DFT results

| formula | symmetry | functional | real part of the relative permittivity at 633 nm | imaginary relative permittivity (2nk) at 633 nm |
|---|---|---|---|---|
| Au2SbP2 | C2/m | DFT (r2SCAN) | 8.1 | 24 |
| In-Bi compound In4Bi | Cmce | r²SCAN+rVV10 | -29 | 22 |
| aluminum chromium sulfide (AlCr2S4) | Fd-3m | DFT (r2SCAN) | 6.3 | 1.6 |
| Ta3CS3 | P21/m | DFT (r2SCAN) | 9.8 | 19 |
| Zr-Sn compound Zr4Sn | Imma | DFT (r2SCAN) | -0.34 | 22 |
| La-Co-Ru-Ga compound LaCoRuGa2 | I-4m2 | DFT (r2SCAN) | -2.5 | 17 |
| FePd5 | P-62m | DFT (r2SCAN) | -10 | 23 |
| Sc-Hf-In compound Sc6HfIn | P4/mmm | DFT (r2SCAN) | -3.8 | 16 |